MoIn2O5 (space group #1) was studied in r2SCAN+U, where its theoretical VBM–CBM gap equals 0.52 eV.
Within r2SCAN+U, BeMnO2 (space group Pna21) is found to have an enthalpy of formation of -2.46 eV per atom.
Sn2NbLa (space group #139) was studied in DFT-r2SCAN, where its enthalpy of formation equals -0.42 eV per atom.
Within DFT-r2SCAN, NaCuSO4F (space group #15) is found to have a density of 3.61 g/cm^3, a decomposition energy ΔE_d (compound minus competing phases) of -8 meV atom⁻¹ and an atomisation energy per atom of 4.19 eV per atom.
The (111) surface of SnGe7 (space group P-43m) was studied in DFT-r2SCAN, where its γ_surf equals 1.12 J/m^2.
OsTaSi (space group #62) was studied in DFT-r2SCAN, where its shear modulus G equals 125 GPa and its tensile modulus equals 327 GPa.
SnMnZn2O6 (space group #2) was studied in r2SCAN+U+rVV10, where its volume per atom equals 11.0 Å³/atom.
Within PBEsol+DMFT at 600 K with a fixed double counting, Nb3As (space group #86) is found to have a smaller of the magnetic-ion shares of the valence and conduction band edge states in DMFT, taken as 0 when no gap exists or a wide band sets it of 0.00 %.
Within DFT-r2SCAN, Zr2SiO6 (space group P21/c) is found to have a volume per atom of 10.5 Å³/atom.
Ca4SrSi2 (space group #139) was studied in DFT-r2SCAN, where its density equals 2.10 g/cm^3, its decomposition energy ΔE_d (compound minus competing phases) equals 17 meV atom⁻¹, its atomisation energy per atom equals 3.23 eV per atom and its DOS(E_F) equals 0.25 per eV per atom.
Within r2SCAN+rVV10, HfSn2O4 (space group P42/mbc) is found to have a magnetic moment of 0.00 μ_B/atom.
Within r2SCAN+rVV10, ordered Ba0.5Sr1.5Si (space group #31) is found to have a density of 3.69 g/cm^3, a decomposition energy ΔE_d (compound minus competing phases) of 3 meV atom⁻¹ and an atomisation energy per atom of 3.43 eV per atom.
Within DFT-r2SCAN, SrW2O6 (space group Pnma) is found to have a theoretical VBM–CBM gap of 0.00 eV.
TiCuS2 (space group #160) was studied in r2SCAN+rVV10, where its volume per atom equals 16.2 Å³/atom.
BeCd2HgTe4 (space group #7) was studied in r2SCAN+rVV10, where its enthalpy of formation equals -0.40 eV per atom.
Within DFT-r2SCAN, Ir2SrO5 (space group #63) is found to have an enthalpy of formation of -1.40 eV per atom.
Al8Co4Sc (space group #139) (double counting: fixed, bands: r2scan, kelvin: 600) was studied in r2SCAN+DMFT at 600 K with a fixed double counting, paramagnetic, where its paramagnetic DMFT band gap equals 0.0 eV, its ratio of the DMFT effective mass to the band mass equals 1.26, its γ_DMFT per f.u. equals 22.2 mJ/(mol K²), its largest long-lived local moment along one axis in paramagnetic DMFT equals 0.16 μ_B and its largest instantaneous local magnetic moment along one axis from DMFT equals 1.32 μ_B.
AgNaSiF6 (space group #18) was studied in DFT-r2SCAN, where its volume per atom equals 13.6 Å³/atom.
Within r2SCAN+rVV10, Ru2SiO7 (space group C2/c) is found to have a volume per atom of 10.8 Å³/atom.
ordered In0.5Ga1.5S3 (space group #8) was studied in r2SCAN+rVV10, where its density equals 4.06 g/cm^3, its decomposition energy ΔE_d (compound minus competing phases) equals 38 meV atom⁻¹ and its atomisation energy per atom equals 3.79 eV per atom.
Within r2SCAN+rVV10, the (203) surface of Bi2Be3Cl12 (space group Amm2) is found to have a γ_surf of 0.12 J/m^2.
Within DFT-r2SCAN, VIr2O6 (space group #136) is found to have an enthalpy of formation of -1.50 eV per atom.
FeOsO4 (space group P-421m) was studied in r2SCAN+U, where its density equals 8.06 g/cm^3 and its decomposition energy ΔE_d (compound minus competing phases) equals 7 meV atom⁻¹.
AsTeBr (space group #216) was studied in r2SCAN+rVV10, where its enthalpy of formation equals -0.21 eV per atom.
CaMo4Au2 (space group P4mm) was studied in DFT-r2SCAN (remark: the magnetic order is undecided), where its magnetic moment equals 0.04 μ_B/atom.
The (10-17) surface of Nb3V2Mn7 (space group R3m) was studied in DFT-r2SCAN, where its γ_surf equals 2.45 J/m^2.
AlCo2U2 (space group #71) (element: H) was studied in DFT-r2SCAN, where its average binding energy of interstitial H equals 0.48 eV, its volume increase of the H-filled structure relative to the unfilled host equals 14.2 %, its moles of H atoms taken up per mole of host formula units equals 4, its ΔE vs. competing phases (H-filled host) equals 123 meV atom⁻¹ and its ΔV per inserted H atom equals 3.0 Å^3.
ScSr4O5 (space group #12) was studied in DFT-r2SCAN, where its theoretical VBM–CBM gap equals 0.00 eV.
Within r2SCAN+rVV10, TaAgSb2S6 (space group #2) is found to have a density of 5.12 g/cm^3, a decomposition energy ΔE_d (compound minus competing phases) of 35 meV atom⁻¹ and an atomisation energy per atom of 4.09 eV per atom.
Within r2SCAN+rVV10, In4As2S3 (space group #1) (nonmagnetic calculation) is found to have a density of 4.73 g/cm^3 and an atomisation energy per atom of 3.41 eV per atom.
Fe6SeO12 (space group R-3) was studied in DFT-HSE06, where its theoretical minimum direct band gap equals 3.12 eV.
In(NO3)3 (indium trinitrate) (space group #167) was studied in DFT-HSE06, where its theoretical minimum direct band gap equals 5.30 eV, its density equals 2.16 g/cm^3 and its decomposition energy ΔE_d (compound minus competing phases) equals -31 meV atom⁻¹.